Simulation summary

unsupported 5-cation-layer (111) slab cleaved from ferroelectric o-HfO₂ (Pca21), uncapped clean surfaces, c-axis polar / r2SCAN+rVV10 (remark: not checked against measurements; the k-mesh can miss a band edge) / electron affinity χ of the positively poled surface, referenced to the bulk conduction band minimum: 1.31 eV / E_vac − E_CBM(bulk) at the negative polar face: 3.54 eV